Relaxed structures from a DFT study of the reaction AlH3(N(CH3)3)* → AlH2(N(CH3)3)* + H* on Al-terminated γ-TiAl(110) precovered with 8.8 CH3 per nm²

They can include metastable forms and reference structures, such as a clean host or a free molecule. Learned potentials proposed many of the starting structures, and made any amorphous part.

A slab (Al48C12H36Ti36), relaxed in rev-vdW-DF2 with the first 48 atoms held:
132
Lattice="12.1905 0 0 -4.0635 11.2331 0 0 0 27.5" pbc="T T F"
Al 0 1.404 6
Al 4.064 1.404 6
Al 8.127 1.404 6
Al 0 4.212 6
Al 4.064 4.212 6
Al 8.127 4.212 6
Al 0 7.021 6
Al 4.064 7.021 6
Al 8.127 7.021 6
Al 0 9.829 6
Al 4.064 9.829 6
Al 8.127 9.829 6
Ti 2.032 0 7.404
Ti 6.095 0 7.404
Ti 10.159 0 7.404
Ti 2.032 2.808 7.404
Ti 6.095 2.808 7.404
Ti 10.159 2.808 7.404
Ti -2.032 5.617 7.404
Ti 2.032 5.617 7.404
Ti 6.095 5.617 7.404
Ti -2.032 8.425 7.404
Ti 2.032 8.425 7.404
Ti 6.095 8.425 7.404
Al 0 1.404 8.808
Al 4.064 1.404 8.808
Al 8.127 1.404 8.808
Al 0 4.212 8.808
Al 4.064 4.212 8.808
Al 8.127 4.212 8.808
Al 0 7.021 8.808
Al 4.064 7.021 8.808
Al 8.127 7.021 8.808
Al 0 9.829 8.808
Al 4.064 9.829 8.808
Al 8.127 9.829 8.808
Ti 2.032 0 10.212
Ti 6.095 0 10.212
Ti 10.159 0 10.212
Ti 2.032 2.808 10.212
Ti 6.095 2.808 10.212
Ti 10.159 2.808 10.212
Ti -2.032 5.617 10.212
Ti 2.032 5.617 10.212
Ti 6.095 5.617 10.212
Ti -2.032 8.425 10.212
Ti 2.032 8.425 10.212
Ti 6.095 8.425 10.212
Al -0.012 1.407 11.593
Al -0.011 4.223 11.587
Al 8.151 4.195 11.594
Al -0.024 7.038 11.594
Al 8.138 7.011 11.587
Al 8.14 9.826 11.593
Al 4.032 1.408 11.7
Al 8.163 1.395 11.694
Al 4.048 4.22 11.683
Al 4.079 7.014 11.683
Al -0.036 9.838 11.694
Al 4.095 9.825 11.7
Ti 6.095 0 12.972
Ti 1.923 2.8 12.995
Ti 6.112 2.837 12.988
Ti -2.032 5.617 13.045
Ti 1.989 5.606 12.973
Ti 6.138 5.627 12.973
Ti 2.015 8.397 12.988
Ti 6.205 8.434 12.995
Ti 1.885 0.001 13.07
Ti 10.306 -0.001 13.07
Ti 10.247 2.779 13.094
Ti -2.119 8.455 13.094
Al 8.155 4.197 14.247
Al -0.027 7.037 14.247
Al -0.066 4.277 14.317
Al 8.194 6.957 14.317
Al 4.234 1.421 14.532
Al 3.893 9.812 14.532
H 9.481 0.427 14.823
Al 0.135 1.463 14.769
H 2.748 5.018 14.816
H 5.38 6.216 14.816
Al 7.993 9.771 14.769
H -1.353 10.807 14.822
C 10.167 1.341 14.879
H 9.486 2.278 14.866
H 2.569 3.205 14.871
C 1.977 4.178 14.865
C 6.15 7.055 14.865
H 5.558 8.028 14.871
H -1.358 8.956 14.866
C -2.039 9.893 14.879
Al 7.037 1.345 15.046
Al 1.091 9.889 15.047
Al 5.575 3.861 15.244
Al 2.553 7.372 15.243
H 1.667 4.227 15.927
H 6.46 7.007 15.927
H 10.388 1.323 15.959
H -2.26 9.911 15.959
C 3.792 1.54 16.517
C 4.336 9.694 16.517
C 0.329 1.882 16.746
C 7.798 9.352 16.746
H 2.969 0.853 16.756
H 3.469 2.541 16.838
H 4.659 8.693 16.838
H 5.16 10.382 16.755
C 7.591 1.613 16.954
H 1.323 2.25 17.029
H -0.404 2.662 17.026
H 8.532 8.572 17.026
H 6.805 8.983 17.029
C 0.538 9.622 16.954
H 4.65 1.261 17.146
C 5.404 4.401 17.139
C 2.727 6.832 17.139
H 3.478 9.974 17.146
H 8.462 1.009 17.237
H 7.831 2.666 17.168
H 0.3 8.569 17.17
H -0.334 10.225 17.238
H 0.119 1.011 17.388
H 4.361 4.601 17.424
H 5.994 5.301 17.379
H 2.139 5.931 17.379
H 3.77 6.634 17.423
H 8.008 10.223 17.387
H 6.769 1.319 17.628
H 1.36 9.919 17.628
H 5.764 3.586 17.783
H 2.365 7.647 17.783
